When a Zn atom (bonded to 3 O and 1 H; to 5 O without the defect; 1.80 Å from the defect) at two interstitial H from a split H2 (charge 0; as one H on metal and a hydroxyl; the metals nearest to either H are Zn at 1.7 Å, Zn at 1.8 Å, Ga at 2.3 Å, Zn at 2.5 Å and In at 2.7 Å) in amorphous In-Ga-Zn-O (In:Ga:Zn = 1:3:6) is calculated with r²SCAN (remark: such values missed their lab check; a learned potential made the glass; the sign means little, as η is near 1), the quadrupole coupling C_Q of ⁶⁷Zn is -26.0 MHz and the field-gradient asymmetry η is 0.94.
When a Zn atom (bonded to 5 O; 3.25 Å from the defect) at interstitial H (charge +1; as a hydroxyl; nearest metals Ga at 2.5 Å, Ga at 2.5 Å, Ga at 2.8 Å, Zn at 3.1 Å and Zn at 3.3 Å) in a-GaZnO (Ga:Zn = 5:1) is calculated with r²SCAN (remark: such values missed their lab check; a learned potential made the glass), the quadrupole coupling C_Q of ⁶⁷Zn is 19.4 MHz and the field-gradient asymmetry η is 0.86.
When a Zn atom (bonded to 4 O and 1 H; to 4 O without the defect; 1.89 Å from the defect) at an O vacancy with one H 3.5 Å away (charge -1; as H on metal; the missing O was bonded to 1 In and 3 Zn; the metals nearest to the vacant site are In at 1.6 Å, Zn at 1.9 Å, Zn at 2.6 Å, Zn at 2.6 Å and Zn at 3.0 Å) in a-InZnO (In:Zn = 1:5) is calculated with HSE06 on r2SCAN geometries (remark: such values missed their lab check; a learned potential made the glass; metals trap two of the electrons, and in HSE06 such forms are almost never as stable as charge +1; includes a lasting rearrangement of the glass), the quadrupole coupling C_Q of ⁶⁷Zn is 14.6 MHz.
When a Zn atom (neighbours O at 1.92, 1.95 and 1.97 Å; H at 1.63 Å; nearest metal Ga at 3.09 Å; 1.63 Å from the defect) at an O vacancy holding one H (charge -1; as H on metal; the missing O was bonded to 1 Ga and 3 Zn; nearest metals Zn at 1.7 Å, Zn at 1.9 Å, Ga at 2.2 Å, Zn at 2.6 Å and Ga at 3.2 Å) in amorphous Ga-Zn oxide (Ga:Zn = 1:1) is calculated with HSE06 on r2SCAN geometries (remark: such values missed their lab check; a learned potential made the glass; metals trap two of the electrons), the quadrupole coupling C_Q of ⁶⁷Zn is -17.2 MHz and the field-gradient asymmetry η is 0.28.
When a Zn atom (bonded to 4 O at 1.95 to 2.05 Å) in a-InZnO (In:Zn = 1:3) (quenched, defect-free, sample ID 6) is calculated with LAK on r2SCAN geometries (remark: such values missed their lab check; a learned potential made the glass), the quadrupole coupling C_Q of ⁶⁷Zn is 18.8 MHz.
When a Zn atom (bonded to 4 O; 2.45 Å from the defect) at interstitial H (charge -1; as a hydroxyl; nearest metals Zn at 2.3 Å, Zn at 2.3 Å, Zn at 2.4 Å, Zn at 2.4 Å and Zn at 2.5 Å) in a-GaZnO (Ga:Zn = 1:5) is calculated with r²SCAN (remark: such values missed their lab check; a learned potential made the glass; it may ionize in a larger cell; metals trap two of the electrons, and in HSE06 such forms are almost never as stable as charge +1; includes a lasting rearrangement of the glass), the quadrupole coupling C_Q of ⁶⁷Zn is 11.8 MHz and the field-gradient asymmetry η is 0.53.
We ran HSE06 on r2SCAN geometries on a Zn atom (bonded to 4 O; to 5 O without the defect; 2.36 Å from the defect) at an O vacancy (charge +2; the missing O was bonded to 1 In and 2 Zn; nearest metals Zn at 2.0 Å, In at 2.2 Å, Zn at 2.4 Å, Ga at 2.7 Å and Ga at 2.7 Å) in glassy InGaZnO4 (remark: such values missed their lab check; a learned potential made the glass) and found that its quadrupole coupling C_Q of ⁶⁷Zn is -14.1 MHz.
We ran r²SCAN on a Zn atom (bonded to 4 O; to 5 O without the defect; 3.70 Å from the defect) at an O vacancy (charge 0; the missing O was bonded to 1 Ga and 3 Zn; nearest metals Zn at 1.4 Å, Zn at 1.8 Å, Zn at 1.8 Å, Ga at 3.2 Å and Zn at 3.2 Å) in amorphous Ga-Zn oxide (Ga:Zn = 1:2) (remark: such values missed their lab check; a learned potential made the glass; includes a lasting rearrangement of the glass; the sign means little, as η is near 1) and found that its quadrupole coupling C_Q of ⁶⁷Zn is -27.1 MHz and its field-gradient asymmetry η is 1.
When a Zn atom (bonded to 3 O; to 4 O without the defect; 2.43 Å from the defect) at an O vacancy holding one H (charge +1; as H on metal; the missing O was bonded to 5 Zn; nearest metals Zn at 1.9 Å, Zn at 2.0 Å, Zn at 2.1 Å, Zn at 2.4 Å and Zn at 2.5 Å) in amorphous In-Zn oxide (In:Zn = 1:2) is calculated with r²SCAN (remark: such values missed their lab check; a learned potential made the glass), the quadrupole coupling C_Q of ⁶⁷Zn is 51.5 MHz and the field-gradient asymmetry η is 0.33.
We ran LAK on r2SCAN geometries on a Zn atom (bonded to 5 O; 2.75 Å from the defect) at interstitial H (charge -1; as H on metal; nearest metals In at 1.8 Å, Ga at 2.5 Å, Zn at 2.7 Å, In at 3.0 Å and Ga at 3.1 Å) in amorphous In-Ga-Zn-O (In:Ga:Zn = 3:2:1) (remark: such values missed their lab check; a learned potential made the glass; usually not the lowest form at this charge) and found that its quadrupole coupling C_Q of ⁶⁷Zn is -23.2 MHz.
We ran HSE06 on r2SCAN geometries on a Zn atom (bonded to 4 O and 1 H; to 5 O without the defect; 2.02 Å from the defect) at an O vacancy with one H 3.7 Å away (charge +1; as H on metal; the missing O was bonded to 3 In and 2 Zn; the metals nearest to the vacant site are Zn at 2.2 Å, In at 2.2 Å, In at 2.3 Å, In at 2.5 Å and Zn at 2.5 Å) in amorphous In-Ga-Zn-O (In:Ga:Zn = 2:1:3) (remark: such values missed their lab check; a learned potential made the glass) and found that its quadrupole coupling C_Q of ⁶⁷Zn is -28.6 MHz.
When a Zn atom (bonded to 4 O; 3.42 Å from the defect) at interstitial H (charge -1; as a hydroxyl; nearest metals Zn at 2.4 Å, In at 2.5 Å, In at 2.5 Å, Ga at 2.7 Å and Ga at 2.7 Å) in amorphous In-Ga-Zn-O (In:Ga:Zn = 2:3:1) is calculated with r²SCAN (remark: such values missed their lab check; a learned potential made the glass; metals trap two of the electrons, and in HSE06 such forms are almost never as stable as charge +1; the sign means little, as η is near 1), the quadrupole coupling C_Q of ⁶⁷Zn is -8.9 MHz and the field-gradient asymmetry η is 0.97.
When a Zn atom (bonded to 5 O; to 4 O without the defect; 2.80 Å from the defect) at interstitial H (charge -1; as a hydroxyl; nearest metals Zn at 2.5 Å, Zn at 2.6 Å, In at 2.7 Å, In at 2.7 Å and In at 2.8 Å) in a-InZnO (In:Zn = 5:1) is calculated with HSE06 on r2SCAN geometries (remark: such values missed their lab check; a learned potential made the glass; it may ionize in a larger cell; metals trap two of the electrons, and in HSE06 such forms are almost never as stable as charge +1), the quadrupole coupling C_Q of ⁶⁷Zn is 18.8 MHz.
We ran r²SCAN on a Zn atom (bonded to 4 O; 3.95 Å from the defect) at an O vacancy (charge +2; the missing O was bonded to 2 Ga and 1 Zn; nearest metals Ga at 2.1 Å, Zn at 2.1 Å, Ga at 2.5 Å, Zn at 2.8 Å and Ga at 3.1 Å) in a-GaZnO (Ga:Zn = 2:1) (remark: such values missed their lab check; a learned potential made the glass; includes a lasting rearrangement of the glass) and found that its quadrupole coupling C_Q of ⁶⁷Zn is -19.2 MHz and its field-gradient asymmetry η is 0.89.
When a Zn atom (bonded to 4 O; 3.95 Å from the defect) at interstitial H (charge -1; as a hydroxyl; nearest metals In at 2.6 Å, In at 2.6 Å, Ga at 2.7 Å, Ga at 2.8 Å and Ga at 3.0 Å) in amorphous In-Ga-Zn-O (In:Ga:Zn = 1:2:1) is calculated with HSE06 on r2SCAN geometries (remark: such values missed their lab check; a learned potential made the glass; metals trap two of the electrons, and in HSE06 such forms are almost never as stable as charge +1; includes a lasting rearrangement of the glass), the quadrupole coupling C_Q of ⁶⁷Zn is 40.2 MHz.
When a Zn atom (bonded to 4 O; 3.76 Å from the defect) at an O vacancy holding one H (charge -1; as H on metal; the missing O was bonded to 3 In and 1 Zn; nearest metals In at 2.0 Å, In at 2.0 Å, Zn at 2.3 Å, In at 2.5 Å and In at 3.7 Å) in amorphous In-Ga-Zn oxide (In:Ga:Zn = 5:1:3) is calculated with HSE06 on r2SCAN geometries (remark: such values missed their lab check; a learned potential made the glass; it may ionize in a larger cell; metals trap two of the electrons, and in HSE06 such forms are almost never as stable as charge +1), the quadrupole coupling C_Q of ⁶⁷Zn is 18.9 MHz.